Calculated properties

We ran LAK on r2SCAN geometries on AlN (P63mc) with Sb on 2.78% of the N sites (1.3×10²¹ cm⁻³) (periodic array of neutral dopants, at the undoped r2SCAN lattice, no spin-orbit coupling) (remark: not checked against measurements) and found that its computed mean energy of the impurity band in the gap (above the valence band edge) is 1.81 eV, its computed bottom of the impurity band in the gap (above the valence band edge) is 1.53 eV, its computed top of the impurity band in the gap (above the valence band edge) is 2.16 eV, its filling of the impurity band in the gap is 100 %, its share on Sb of the impurity band in the gap is 50 % and its share on Sb's neighbors of the impurity band in the gap is 13 %.